r2SCAN predicts that the point defect Heᵢ in tetragonal La₃Ti₂N₆ (I4/mmm) has a binding energy E_b of one inserted He atom of -0.93 eV, a volume change on inserting one He atom of 2.1 Å3 and a ΔM_tot of the cell on adding one He atom of 0.00 μB.